LuAlTeO6 (space group P312) | r2SCAN meta-GGA | volume: 12 Å³ per atom
MgBe2Br6 (space group Pmm2) | rev-vdW-DF2 | volume: 26 Å³ per atom
BeSnF4 (space group Pbcn) | r2SCAN+rVV10 | volume: 13 Å³ per atom
BaPoO3 (space group P21/m) | r2SCAN+rVV10 | volume: 19 Å³ per atom
BaW2P2 (space group P-6m2) | r2SCAN meta-GGA | volume: 25 Å³ per atom
Ba6N3H2I (space group P-3m1) | r2SCAN+rVV10 | volume: 26 Å³ per atom
Zr2MoP2 (space group P4/mbm) | r2SCAN meta-GGA | volume: 16 Å³ per atom
BaAu4In4 (space group I422) | r2SCAN meta-GGA | volume: 27 Å³ per atom
PtAuZn2 (space group P4/mmm) | r2SCAN meta-GGA | volume: 15 Å³ per atom
CsPd5TlTe2 (space group P4/mmm) | r2SCAN+rVV10 | volume: 23 Å³ per atom
NbS2Br2 (space group C2/m) | optB86b-vdW | volume: 24 Å³ per atom
Cs2GeTe2S (space group P-1) | r2SCAN+rVV10 | volume: 40 Å³ per atom
As4Te3S (space group C2/c) | r2SCAN+rVV10 | volume: 30 Å³ per atom
SrCdBi2 (space group I4/mmm) | r2SCAN meta-GGA | volume: 32 Å³ per atom
CuBe3BS5 (space group C222_1) | r2SCAN meta-GGA | volume: 14 Å³ per atom
Cu2AgAu7AlO2 (space group R3m) | r2SCAN+rVV10 | volume: 15 Å³ per atom